First-principles data

compound	symmetry	case	theory	transition level above valence band (-1/-2) [eV]	transition level below conduction band (-1/-2) [eV]
α-Al2O3	R-3c	C on O's site, net spin 1 μB at charge -1 and 0 μB at charge -2, in a metastable form at charge -1	DD-r2SCAN	5.41	4.74